Calculated properties

Sr on Al's site in wurtzite AlN (P63mc) (charge +1, spin 1, about Cs symmetry, nucleus: Al with 4 N at 1.85 to 1.90 Å, 1.9 Å from the atom with the most spin, mean of 4 alike) was studied in PBEsol on HSE06 geometries, where its ²⁷Al CQ equals 5.15 MHz and its ∫(ρ↑ − ρ↓) dV over the atom's Voronoi cell equals -0.002 electrons.